Within DFT (PBEsol), Zn₂NiCo₃Sc₆ (I4mm, No. 107) is found to have a ΔE_mix vs. P4/mmm Sc₃Co₂Zn and P4/mmm Sc₃Ni₂Zn of 2.493 meV per atom, an isotropic Poisson ratio (VRH) of 0.303, a longitudinal sound velocity v_l (polycrystalline) of 5.521 km/s, a shear sound speed (polycrystalline) of 2.936 km/s and a Debye temperature from elastic constants of 389.2 K.